Computed values

formula  symmetry  functional  result
In4S3 (indium sulfide)  R-3m, No. 166  PET-MAD-S 1.6 (machine-learned potential)  K0 41 GPa
SnCdAgCuSTe3  P1, No. 1  DFT (LDA)  cell volume per atom 28 Å^3/atom